Calculated properties

4H-silicon carbide, substitutional B impurity at the C site next to a substitutional Cl impurity at the C site, 4H polytype, charge +2, on the C site with 4 Si at 1.88 to 1.90 Å and the C site with 4 Si at 1.89 Å, atom: B with 4 Si at 1.85 to 1.94 Å, part of the defect by r²SCAN ΔSCF (remark: such values missed their lab check, which had only other elements) => B 1s core-level shift with respect to B_Si in the -1 charge state -2.50 eV, B 1s initial-state CLS vs. B_Si (q = -1) -2.27 eV, final-state component of the B 1s CLS (vs. B_Si with q = -1) -0.23 eV
w-aluminum nitride, substitutional B impurity at the Al site next to a substitutional Li impurity at the Al site, charge -2, atom: B with 4 N at 1.54 to 1.74 Å, part of the defect by r²SCAN ΔSCF (remark: such values missed their lab check, which had only other elements) => B 1s core-level shift with respect to B_Al in the 0 charge state -1.22 eV, B 1s initial-state CLS vs. B_Al (q = 0) -1.25 eV, final-state component of the B 1s CLS (vs. B_Al with q = 0) 0.03 eV
h-boron nitride (P63/mmc), substitutional Al impurity at the B site next to a N vacancy, at the measured lattice, charge +1, atom: B with 2 N at 1.40 to 1.43 Å, 1.5 Å from the defect by PBEsol ΔSCF on r²SCAN geometries (remark: such values missed their lab check, which had only other elements) => B 1s core-level binding energy shift from the defect-free crystal 1.26 eV
clean α-Al2O3(0001), B atom (bonded to 3 C, and to O of the surface) of intact adsorbed BMe3, at a coverage of 0.73/nm² by PBEsol ΔSCF on r²SCAN+rVV10 geometries (remark: not checked against measurements) => core-level B 1s binding-energy shift (relative to B bonded to 3 C in gaseous BMe3) -0.84 eV